{"compound": "Sr2InBiO2Te3", "space_group": "Cm", "method": "r2SCAN+rVV10", "harmonic mean of the directional hole effective masses [m_0]": 0.419}
{"compound": "Gd₂WO₆", "space_group": "I4̄2m", "method": "r²SCAN", "harmonic mean of the directional hole effective masses [m_0]": 2.206, "maximum spin magnetic moment on a single atom [μ_B]": 6.754}